M-YNbO$_4$, (010) slab, d$_{slab}$ = 10.9 Å / PBEsol / electron affinity: 3.69 eV
cubic diamond (C), (111) slab, hydrogen-terminated film, 16.5 Å thick / PBE0@PBE / electron affinity: 0.45 eV
beta-GaS in P6$_3$/mmc, isolated sheet, 2-layer stack / rev-vdW-DF2 / electron affinity: 4.11 eV
Mg2SnO4 in Pbam, (010) surface, 4.9 Å film / PBE / electron affinity: 3.40 eV
PbHfO$_3$ in Pnma, (001) slab, d$_{slab}$ = 8.7 Å / LDA / electron affinity: 3.67 eV
Ga3Al2Sb5 in R3m, (11-20) surface, 6.6 Å film / LDA / electron affinity: 4.80 eV
NaBiSSe in R3m, (11$\bar{2}$0) slab, d$_{slab}$ = 6.1 Å / HSE06@PBE / electron affinity: 3.75 eV
Ta$_2$O$_5$ in Pmmn, (010) slab, d$_{slab}$ = 13.0 Å / PBE / electron affinity: 4.60 eV; vs experiment: Ta2O5 (phase not stated): electron affinity = 3.3 eV
GaSe, isolated sheet, with -1% equibiaxial strain applied in the sheet plane / HSEsol / electron affinity: 3.31 eV
beta-cristobalite SiO$_2$ in I$\bar{4}$2d, (110) slab, d$_{slab}$ = 10.6 Å / PBE0@PBE / electron affinity: 3.44 eV; vs experiment: SiO2 (amorphous): electron affinity = 0.9 eV (298 K)
zinc-blende InN, (110) slab, d$_{slab}$ = 8.8 Å / HSE06 / electron affinity: 4.66 eV; vs experiment: InN (P63mc): electron affinity = 5.8 eV
Sc2Sb2S3Te3 in Cm, sheet, 1 layer / rev-vdW-DF2 (remark: doubtful) / electron affinity: 4.51 eV
ZnO in F-43m, (110) surface, 9.7 Å film / AM05 / electron affinity: 4.78 eV; vs experiment: ZnO (P63mc): electron affinity = 4.5 eV
Ga$_2$TeSe in R3m, isolated sheet, 2-layer stack / vdW-DF2 (remark: doubtful) / electron affinity: 3.87 eV
In$_2$Al$_2$Se$_3$Te$_3$, isolated sheet / PBE (remark: doubtful) / electron affinity: 5.10 eV
zinc-blende BN, (110) slab, d$_{slab}$ = 5.1 Å / PBE / electron affinity: 3.97 eV; vs experiment: BN (cubic, F-43m): electron affinity = -0.3 eV